Simulation summary

Within DFT (r2SCAN), MgPtY [P-62m] is found to have a mass per unit volume of 8.04 g/cc, an E_hull (compound itself excluded from the hull) of 7 meV per atom, an E_coh per atom of 4.85 eV/atom and a total DOS at the Fermi energy of 0.78 per eV per atom.

Within DFT (r2SCAN), BePtTi₂ [Pmmn] is found to have a mass per unit volume of 8.69 g/cc, an E_coh per atom of 5.28 eV/atom and a total DOS at the Fermi energy of 0.60 per eV per atom.

Ga₂HgO₄ [Fd-3m] was studied in r²SCAN+rVV10, where its mass per unit volume equals 8.24 g/cc, its E_hull (compound itself excluded from the hull) equals 42 meV per atom and its E_coh per atom equals 4.22 eV/atom.

Within DFT (r2SCAN), AlHfReTi [F-43m] is found to have a mass per unit volume of 10.89 g/cc, an E_hull (compound itself excluded from the hull) of 100 meV per atom, an E_coh per atom of 5.96 eV/atom and a total DOS at the Fermi energy of 0.33 per eV per atom.

Within DFT (r2SCAN), Ga₂Ni₅Zn [Cmmm] is found to have a mass per unit volume of 9.09 g/cc, an E_hull (compound itself excluded from the hull) of -7 meV per atom, an E_coh per atom of 4.12 eV/atom and a total DOS at the Fermi energy of 0.27 per eV per atom.

Within DFT (r2SCAN), O₄SiV₂ [Fd-3m] is found to have a mass per unit volume of 4.66 g/cc, an E_hull (compound itself excluded from the hull) of -13 meV per atom and an E_coh per atom of 6.25 eV/atom.

LiSi2N3 [P31] was studied in DFT (r2SCAN), where its mass per unit volume equals 3.02 g/cc, its E_hull (compound itself excluded from the hull) equals 13 meV per atom and its E_coh per atom equals 5.52 eV/atom.

Within DFT (r2SCAN), BeRu₂Ta [Fm-3m] is found to have a mass per unit volume of 12.04 g/cc, an E_hull (compound itself excluded from the hull) of 64 meV per atom, an E_coh per atom of 6.50 eV/atom and a total DOS at the Fermi energy of 0.76 per eV per atom.

CN₂Sc₆ [P-31m] was studied in DFT (r2SCAN), where its mass per unit volume equals 3.43 g/cc, its E_hull (compound itself excluded from the hull) equals 24 meV per atom, its E_coh per atom equals 5.74 eV/atom and its total DOS at the Fermi energy equals 0.50 per eV per atom.

CaMg₂N₂ [P-3m1] was studied in DFT (r2SCAN), where its mass per unit volume equals 2.96 g/cc, its E_hull (compound itself excluded from the hull) equals -48 meV per atom and its E_coh per atom equals 4.00 eV/atom.

Within DFT (r2SCAN), NiPW [P-62m] is found to have a mass per unit volume of 12.45 g/cc, an E_hull (compound itself excluded from the hull) of 52 meV per atom, an E_coh per atom of 5.69 eV/atom and a total DOS at the Fermi energy of 0.80 per eV per atom.

Within DFT (r2SCAN), MgV3O4 [C2/m] is found to have a mass per unit volume of 5.16 g/cc, an E_hull (compound itself excluded from the hull) of 39 meV per atom and an E_coh per atom of 5.79 eV/atom.

BaEuFe2O5 [P4/mmm] was studied in DFT (r2SCAN), where its mass per unit volume equals 6.81 g/cc, its E_hull (compound itself excluded from the hull) equals -11 meV per atom, its E_coh per atom equals 5.51 eV/atom and its total DOS at the Fermi energy equals 0.76 per eV per atom.

Within DFT (r2SCAN), nickelphosphide (Ni₃P) is found to have a mass per unit volume of 8.08 g/cc, an E_hull (compound itself excluded from the hull) of -16 meV per atom, an E_coh per atom of 4.77 eV/atom and a total DOS at the Fermi energy of 0.54 per eV per atom. In experiments on it, the density is 7.7 g/cm³ (Fe3P type, 298 K).

Within r²SCAN+rVV10, CaCd₁₂F₁₇Te₈Tl₇ [Imm2] is found to have a mass per unit volume of 6.69 g/cc and an E_coh per atom of 3.24 eV/atom.

Within DFT (r2SCAN), TeZr₃ [Amm2] is found to have a mass per unit volume of 6.81 g/cc, an E_hull (compound itself excluded from the hull) of 197 meV per atom, an E_coh per atom of 5.21 eV/atom and a total DOS at the Fermi energy of 0.85 per eV per atom.

Within DFT (r2SCAN), O₄Y₂ [P2₁/c] is found to have a mass per unit volume of 4.63 g/cc, an E_hull (compound itself excluded from the hull) of 170 meV per atom and an E_coh per atom of 6.33 eV/atom.

Nb6Ga3N2 [P-31m] was studied in DFT (r2SCAN), where its mass per unit volume equals 7.96 g/cc, its E_hull (compound itself excluded from the hull) equals 186 meV per atom, its E_coh per atom equals 5.75 eV/atom and its total DOS at the Fermi energy equals 0.45 per eV per atom.

CuSn₂Zr₆ [I4/mcm] was studied in r²SCAN+rVV10, where its mass per unit volume equals 7.26 g/cc, its E_hull (compound itself excluded from the hull) equals 67 meV per atom, its E_coh per atom equals 5.59 eV/atom and its total DOS at the Fermi energy equals 0.95 per eV per atom.

Within DFT (r2SCAN), Y3NiIr2Al3 [P-62m] is found to have a mass per unit volume of 7.85 g/cc, an E_coh per atom of 5.51 eV/atom and a total DOS at the Fermi energy of 0.582 per eV per atom.

Mg₂NiO₄ [P4₁22] was studied in DFT (r2SCAN), where its mass per unit volume equals 4.10 g/cc, its E_hull (compound itself excluded from the hull) equals 10 meV per atom and its E_coh per atom equals 4.88 eV/atom.

Ta2Nb4SnC2P3 [P-6m2] was studied in DFT (r2SCAN), where its mass per unit volume equals 8.86 g/cc, its E_hull (compound itself excluded from the hull) equals 48 meV per atom, its E_coh per atom equals 6.66 eV/atom and its total DOS at the Fermi energy equals 0.28 per eV per atom.

Within DFT (r2SCAN), Bi₂Ca₄O₉ [P-3c1] is found to have a mass per unit volume of 5.53 g/cc, an E_hull (compound itself excluded from the hull) of 7 meV per atom and an E_coh per atom of 4.82 eV/atom.

CuHf₅Sn₃ [P6₃/mcm] was studied in r²SCAN+rVV10, where its mass per unit volume equals 12.02 g/cc, its E_hull (compound itself excluded from the hull) equals -14 meV per atom, its E_coh per atom equals 5.78 eV/atom and its total DOS at the Fermi energy equals 0.74 per eV per atom.

LaYScAlO6 [P21] was studied in DFT (r2SCAN), where its mass per unit volume equals 5.62 g/cc, its E_hull (compound itself excluded from the hull) equals 40 meV per atom and its E_coh per atom equals 6.98 eV/atom.

Within DFT (r2SCAN), B₂FeMn₂ [Pmmn] is found to have a mass per unit volume of 6.89 g/cc, an E_hull (compound itself excluded from the hull) of 35 meV per atom, an E_coh per atom of 5.04 eV/atom and a total DOS at the Fermi energy of 0.40 per eV per atom.

Within DFT (r2SCAN), BiCo₂Sc₅ [P4/mmm] is found to have a mass per unit volume of 5.73 g/cc, an E_hull (compound itself excluded from the hull) of 5 meV per atom, an E_coh per atom of 4.38 eV/atom and a total DOS at the Fermi energy of 0.41 per eV per atom.

Within DFT (r2SCAN), InOSc₃ [Pm-3m] is found to have a mass per unit volume of 5.06 g/cc, an E_hull (compound itself excluded from the hull) of -25 meV per atom, an E_coh per atom of 5.08 eV/atom and a total DOS at the Fermi energy of 0.65 per eV per atom.

Within DFT (r2SCAN), Ti11MoRe2Os2B16 [Pmm2] is found to have a mass per unit volume of 7.96 g/cc, an E_hull (compound itself excluded from the hull) of 18 meV per atom, an E_coh per atom of 6.82 eV/atom and a total DOS at the Fermi energy of 0.16 per eV per atom.

La3Ti4O12 [Pnma] was studied in DFT (r2SCAN), where its mass per unit volume equals 5.68 g/cc, its E_hull (compound itself excluded from the hull) equals 4 meV per atom, its E_coh per atom equals 6.98 eV/atom and its total DOS at the Fermi energy equals 0.20 per eV per atom.

NpTe [Fm-3m] was studied in r²SCAN+rVV10, where its mass per unit volume equals 9.82 g/cc, its E_hull (compound itself excluded from the hull) equals -60 meV per atom, its E_coh per atom equals 4.96 eV/atom and its total DOS at the Fermi energy equals 0.80 per eV per atom.

Within DFT (r2SCAN), tetragonal perovskite NO₂SrTa is found to have a mass per unit volume of 8.07 g/cc, an E_hull (compound itself excluded from the hull) of 48 meV per atom and an E_coh per atom of 6.67 eV/atom.